{"compound": "C2GeHf4Zn", "space_group": "P-6m2", "method": "GGA-PBEsol", "density of electronic states g(E) within roughly 0.2 eV on either side of the Fermi level [states/eV per atom]": 0.467}
{"compound": "O6Rb2RuSc", "space_group": "Fm-3m", "method": "DFT-LDA", "density of electronic states g(E) within roughly 0.2 eV on either side of the Fermi level [states/eV per atom]": 0.385}
{"compound": "CdZn5", "space_group": "Cmmm", "method": "GGA-PBEsol", "density of electronic states g(E) within roughly 0.2 eV on either side of the Fermi level [states/eV per atom]": 0.302}
{"compound": "γ′-AlPt3", "system": "-0.8% (110) biaxial strain", "method": "HSE", "density of electronic states g(E) within roughly 0.2 eV on either side of the Fermi level [states/eV per atom]": 0.493, "Fermi-surface average of v_F [10⁵ m/s]": 5.344, "energy relative to the unstrained structure [meV per atom]": 2.100, "mean in-plane stress σ_∥ (positive = tensile) [GPa]": -3.321}
{"compound": "cubic BaNbO3", "system": "+1% (111) biaxial strain", "method": "WC", "density of electronic states g(E) within roughly 0.2 eV on either side of the Fermi level [states/eV per atom]": 0.256}
{"compound": "AlCoNi", "space_group": "P3m1", "method": "DFT-LDA", "density of electronic states g(E) within roughly 0.2 eV on either side of the Fermi level [states/eV per atom]": 0.984, "electron spin polarization in an energy window around E_F [%]": -50.15, "highest spin magnetic moment among all atomic sites [Bohr magnetons]": 1.644}
{"compound": "CoFeMn5Pt", "space_group": "Pmm2", "system": "at the lattice parameters of FeCoPtNi5", "method": "r²SCAN", "density of electronic states g(E) within roughly 0.2 eV on either side of the Fermi level [states/eV per atom]": 0.987, "electron spin polarization in an energy window around E_F [%]": 35.91, "highest spin magnetic moment among all atomic sites [Bohr magnetons]": 3.107}
{"compound": "GdH3", "space_group": "P63/mmc", "system": "(0001) in-plane biaxial strain of +2%, no out-of-plane cell relaxation", "method": "GGA-PBEsol", "density of electronic states g(E) within roughly 0.2 eV on either side of the Fermi level [states/eV per atom]": 0.039, "electron spin polarization in an energy window around E_F [%]": 34.41, "highest spin magnetic moment among all atomic sites [Bohr magnetons]": 6.801, "energy relative to the unstrained structure [meV per atom]": 5.558, "mean in-plane stress σ_∥ (positive = tensile) [GPa]": 4.787}
{"compound": "Ga2InSe4", "space_group": "P-42m", "method": "r²SCAN", "density of electronic states g(E) within roughly 0.2 eV on either side of the Fermi level [states/eV per atom]": 0.324}
{"compound": "FeY8", "space_group": "P-62m", "method": "HSE", "density of electronic states g(E) within roughly 0.2 eV on either side of the Fermi level [states/eV per atom]": 0.559, "electron spin polarization in an energy window around E_F [%]": 41.49, "highest spin magnetic moment among all atomic sites [Bohr magnetons]": 2.600}
{"compound": "Tl2AlF6", "space_group": "C2/m", "method": "mBEEF", "density of electronic states g(E) within roughly 0.2 eV on either side of the Fermi level [states/eV per atom]": 0.349}
{"compound": "Bi2LaNi", "space_group": "P4/nmm", "system": "at the lattice parameters of LaNiSb2", "method": "DFT-LDA", "density of electronic states g(E) within roughly 0.2 eV on either side of the Fermi level [states/eV per atom]": 0.669}
{"compound": "LiRh7", "space_group": "Fm-3m", "method": "r2SCAN+D3(BJ)-ATM+SOC", "density of electronic states g(E) within roughly 0.2 eV on either side of the Fermi level [states/eV per atom]": 1.080}
{"compound": "Ag9Cu", "space_group": "P4/m", "system": "+1.5% biaxial strain in the (100) plane", "method": "GGA-PBEsol", "density of electronic states g(E) within roughly 0.2 eV on either side of the Fermi level [states/eV per atom]": 0.262, "energy relative to the unstrained structure [meV per atom]": 1.941, "mean in-plane stress σ_∥ (positive = tensile) [GPa]": 1.349}
{"compound": "LiMoOP", "space_group": "Pmma", "method": "OFR2", "remark": "doubtful: the cell isn't fully relaxed", "density of electronic states g(E) within roughly 0.2 eV on either side of the Fermi level [states/eV per atom]": 0.620}
{"compound": "NiSi2P3", "space_group": "Imm2", "method": "DFT-LDA", "density of electronic states g(E) within roughly 0.2 eV on either side of the Fermi level [states/eV per atom]": 0.231}
{"compound": "CGe3Si2", "space_group": "P3m1", "system": "[11-20], [0001] shear strain component = +3%", "method": "GGA-PBEsol", "density of electronic states g(E) within roughly 0.2 eV on either side of the Fermi level [states/eV per atom]": 0.137, "energy relative to the unstrained structure [meV per atom]": 2.600, "τ [GPa]": 1.544}
{"compound": "La2Ni3Sb4Zn", "space_group": "P-4m2", "system": "-1% strain applied along the [110] axis", "method": "GGA-PBEsol", "remark": "doubtful: the average over energy may be far from the value at the Fermi level itself, and can even change the other way", "density of electronic states g(E) within roughly 0.2 eV on either side of the Fermi level [states/eV per atom]": 0.391}
{"compound": "PtS2Se2Ta", "space_group": "C2/m", "method": "rev-vdW-DF2", "density of electronic states g(E) within roughly 0.2 eV on either side of the Fermi level [states/eV per atom]": 0.604}
{"compound": "Pd3In2Sn3", "space_group": "R-3m", "system": "at 20 GPa", "method": "GGA-PBEsol", "density of electronic states g(E) within roughly 0.2 eV on either side of the Fermi level [states/eV per atom]": 0.355}
{"compound": "Ga2Ir2La", "space_group": "P4/nmm", "method": "SCAN", "density of electronic states g(E) within roughly 0.2 eV on either side of the Fermi level [states/eV per atom]": 0.430}
{"compound": "Ga2In3PSb4", "space_group": "Imm2", "method": "r²SCAN", "density of electronic states g(E) within roughly 0.2 eV on either side of the Fermi level [states/eV per atom]": 0.018}
{"compound": "Ta5Rh", "space_group": "Cmmm", "system": "+3% uniaxial strain along [100], other dimensions held", "method": "r²SCAN", "remark": "doubtful: the average over energy may be far from the value at the Fermi level itself, and can even change the other way", "density of electronic states g(E) within roughly 0.2 eV on either side of the Fermi level [states/eV per atom]": 0.716}
{"compound": "Al2AuNi3", "space_group": "P6/mmm", "method": "r²SCAN", "density of electronic states g(E) within roughly 0.2 eV on either side of the Fermi level [states/eV per atom]": 0.638}